Simulation summary

rock salt AlN with Mg on 16.7% of the cation sites and Zr on 16.7% of the cation sites, stress-free, one quasi-random Al32Mg8Zr8N48 cell
functional: r²SCAN+rVV10
effective number of nearest neighbors of Al: 5.8
mean Al bond length: 2.060 angstrom
effective number of nearest neighbors of Zr: 5.8
mean Zr bond length: 2.161 angstrom
effective number of nearest neighbors of Mg: 5.8
mean Mg bond length: 2.149 angstrom

layered hexagonal AlN alloyed with Sc (16.7% of the cation sublattice), flat layers imposed, on a wurtzite-phase (0001) template at +3% epitaxial strain, single quasirandom Al40Sc8N48 supercell
functional: r²SCAN+rVV10
effective number of nearest neighbors of Al: 4.2
mean Al bond length: 1.914 angstrom
effective number of nearest neighbors of Sc: 4.7
mean Sc bond length: 2.067 angstrom
effective number of nearest neighbors of N: 4.2
mean N bond length: 1.934 angstrom

polar Pca2₁ Hf0.5Zr0.5O2 containing Al on 6.25% of cation sites together with compensating O-site vacancies on 1.56% of O sites, (111) thin film under +2% biaxial strain, one quasirandom Hf15Zr15Al2O63 supercell
functional: r²SCAN+rVV10
effective number of nearest neighbors of Al: 5.1
mean Al bond length: 1.910 angstrom
effective number of nearest neighbors of Hf: 6.5
mean Hf bond length: 2.127 angstrom
effective number of nearest neighbors of Zr: 6.4
mean Zr bond length: 2.137 angstrom

halite-type AlN with scandium replacing 20.8% of the host cations, stress-free, Al38Sc10N48 SQS supercell, one configuration
functional: r²SCAN+rVV10
effective number of nearest neighbors of Al: 5.9
mean Al bond length: 2.049 angstrom
effective number of nearest neighbors of Sc: 5.9
mean Sc bond length: 2.147 angstrom
effective number of nearest neighbors of N: 5.9
mean N bond length: 2.066 angstrom

layered hexagonal AlN alloyed with Mg and Ta (8.33% and 4.17% of the cation sublattice, respectively), flat layers imposed, stress-free, Al42Mg4Ta2N48 SQS supercell, one configuration
functional: r²SCAN+rVV10
effective number of nearest neighbors of Al: 4.6
mean Al bond length: 1.950 angstrom
effective number of nearest neighbors of Mg: 4.9
mean Mg bond length: 2.076 angstrom
effective number of nearest neighbors of Ta: 4.7
mean Ta bond length: 1.990 angstrom

rutile TiO2 with 1 Ti replaced by Al and 1 by Ta in a supercell of 8 formula units, most stable candidate in the search, 0% biaxially strained (110) layer with monoclinic Cm symmetry
functional: r²SCAN+rVV10
remark: not checked against measurements; for one orientation of the dopants
effective number of neighbours coordinating aluminum: 6
largest aluminum shift from the ideal position: 0.01 angstrom
mean tantalum–ligand distance: 1.975 angstrom
length of the shortest bond to any tantalum atom: 1.954 angstrom
effective number of neighbours coordinating tantalum: 6
largest tantalum shift from the ideal position: 0.04 angstrom

P42/nmc tetragonal HfO2 containing 6.25% aluminum and 6.25% niobium on the metal sites, epitaxially strained to the (001) plane of the polar phase at 0% biaxial strain, in its own lowest-energy orientation, single Hf28Al2Nb2O64 SQS
functional: r²SCAN+rVV10
remark: the tetragonal cell is distorted, and is tetragonal only on average
effective number of nearest neighbors of Al: 4.0
mean Al bond length: 1.796 angstrom
effective number of nearest neighbors of Hf: 6.3
mean Hf bond length: 2.111 angstrom
effective number of nearest neighbors of Nb: 6.0
mean Nb bond length: 2.017 angstrom

wurtzite polymorph of Al0.83Sc0.17N with 2.08 vacancies per 100 cation sites charge-balanced by 2.08 vacancies per 100 N sites, stress-free, Al39Sc8N47 SQS supercell, one configuration
functional: r²SCAN+rVV10
effective number of nearest neighbors of Al: 3.9
mean Al bond length: 1.892 angstrom
effective number of nearest neighbors of Sc: 3.9
mean Sc bond length: 2.072 angstrom
effective number of nearest neighbors of N: 3.8
mean N bond length: 1.911 angstrom